Simulation summary

Formula	Space group	Case	Theory	Remark	Density of states at the Fermi level [states/(eV atom)]
W$_{2}$N	I4$_{1}$/amd, #141	isolated [100] nanowire with a diameter of 0.46 nm, made, 6-atom W$_{4}$N$_{2}$ repeat unit	PBEsol + non-self-consistent spin-orbit coupling on rescaled r2SCAN geometries	run without spin, though it may be magnetic	1.48